Calculations on Pb2ZrS4 (space group Pbam) with r2SCAN yield a magnetic moment per atom of 0.00 μ_B/atom.
With r2SCAN, we obtain for YGeH (space group Cmcm) a magnetic moment per atom of 0.00 μ_B/atom.
Calculations on Gd₆TeO₁₂ (space group R3̄) with r2SCAN yield a magnetic moment per atom of 0.00 μ_B/atom.
Calculations on HfNbP (space group P-62m) with r2SCAN yield a magnetic moment per atom of 0.00 μ_B/atom.